Calculated properties

When 4H-SiC(0001), with one H on each top Si atom, after replacing 1.0 H per nm² by Br (0.98 nm² cell) is calculated with r2SCAN+rVV10 (remark: from a provisional projection; on the hexagonally stacked one of this polytype's two terraces), the mean ICOHP of the intact back bonds to C before the modification (surface Si bonded to 1 Br of the added atoms) is -7.02 eV and the mean ICOHP of the intact back bonds to C after the modification (surface Si bonded to 1 Br of the added atoms) is -7.20 eV.